First-principles data

Within optB88-vdW//rev-vdW-DF2, HI adsorbed on the (010) surface of NiSi with mixed Ni/Si termination (lattice parameters b < a < c) (remark: the same calculation in rev-vdW-DF2 missed its lab check) is found to have a ΔE_ads (negative for stable adsorption) of -0.44 eV.

A C atom (bonded to 3 F and C; C-F 1.33 to 1.39 Å, C-C 1.51 Å) of intact adsorbed hexafluoroacetylacetone (enol) on clean a-InGaZnO₄ slab (adsorption density 0.86 nm⁻²) was studied in PBEsol ΔSCF on r2SCAN+rVV10 geometries (remark: not checked against measurements; one small patch, and a learned potential made the glass; at best metastable, as a reacted form is lower; a bond of the surface opens), where its shift in C 1s binding energy from that of C bonded to 3 F and C in hexafluoroacetylacetone vapor (1.32, 1.34, 1.35 and 1.54 Å from its non-hydrogen neighbors) equals -0.67 eV.